HSE06-D3(BJ)//r2SCAN+rVV10 predicts that the reaction O-H* + RuO4 → O-RuO3(OH)* at a full inhibitor layer of butyl(dimethylamino)dimethylsilane (bound by SiMe2(nBu)(NMe2) + H* → SiC6H15* + C2H7N; 2.1 per nm²), less one molecule per cell, on amorphous SiO2 with 4.1 OH/nm² (1.45 nm² supercell) (remark: not checked against measurements; one patch of a glass that a learned potential made; the slab has a lower form) has an E_TS relative to the separated reactants of 1.15 eV, an activation energy from the adsorbed state of 1.72 eV and a transition-state destabilization by the inhibitor (positive if raised), inhibited minus uninhibited surface at their respective best sites of 0.34 eV.
rev-vdW-DF2//r2SCAN+rVV10 predicts that the reaction [C6H17N2Si]* + Hf(NEtMe)4 → NEtMe* + [C6H17N2Si]Hf(NEtMe)3* (Hf(NEtMe)4 = tetrakis(ethylmethylamido)hafnium) at a full inhibitor layer of bis(dimethylamino)dimethylsilane (bound by SiMe2(NMe2)2 → SiC6H17N2* + ½ H2; 1.9 per nm²), less one molecule per cell, on bare Ru(0001) slab (1.57 nm² supercell) (remark: not checked against measurements; from a constrained structure, not a true saddle) has an E_TS relative to the separated reactants of 1.60 eV and an activation energy from the adsorbed state of 2.77 eV.
ωB97M-V//r2SCAN+rVV10 predicts that the reaction [C11H19O2]* + Mo(CO)6 → [C11H19O2]Mo(CO)5* + CO at a full inhibitor layer of 2,2,6,6-tetramethyl-3,5-heptanedione (enol) (bound by Hthd + OH* → C11H19O2* + H2O; 1.8 per nm²), less one molecule per cell, on amorphous Al2O3 with 7.2 OH/nm² (1.11 nm² supercell) (remark: not checked against measurements; one patch of a glass that a learned potential made; the slab has a lower form) has an E_TS relative to the separated reactants of 1.11 eV, an activation energy from the adsorbed state of 1.91 eV, a final-state energy with products adsorbed, relative to reactants at infinite separation of 0.49 eV and a reaction energy from the separated reactants to the separated products of 0.71 eV.
optB88-vdW//r2SCAN+rVV10 predicts that the reaction [C2H3O2]* + HfCpCl3 → Cl* + [C2H3O2]Hf(C5H5)Cl2 (HfCpCl3 = trichloro(cyclopentadienyl)hafnium) at a full inhibitor layer of acetic acid (bound by AcOH + NH2* → C2H3O2* + NH3; 4.3 per nm²), less one molecule per cell, on a-Si3N4 with 4.3 NH2/nm² and 4.3 NH/nm² (1.16 nm² supercell) (remark: not checked against measurements; its edge-sharing tetrahedra may be unusually reactive; one patch of a glass that a learned potential made; the slab has a lower form) has an E_TS relative to the separated reactants of 0.49 eV, an activation energy from the adsorbed state of 1.98 eV, a final-state energy with products adsorbed, relative to reactants at infinite separation of -0.91 eV and a reaction energy from the separated reactants to the separated products of 0.15 eV.
r2SCAN+rVV10 predicts that the reaction HfCp(NMe2)3 → Hf(C5H5)(NMe2)2* + NMe2* (HfCp(NMe2)3 = (cyclopentadienyl)tris(dimethylamido)hafnium) at a full inhibitor layer of octylphosphonic acid (bound by OctPO3H2 → PC8H18O3* + ½ H2; 5.4 per nm²) on bare W(110) slab (1.48 nm² supercell) (remark: not checked against measurements; a structure isn't fully relaxed; a surface atom is drawn up, over an unknown barrier; from a constrained structure, not a true saddle; its electronic state is in doubt) has an E_TS relative to the separated reactants of 13.36 eV, an activation energy from the adsorbed state of 13.93 eV and a transition-state destabilization by the inhibitor (positive if raised), inhibited minus uninhibited surface at their respective best sites of 16.33 eV.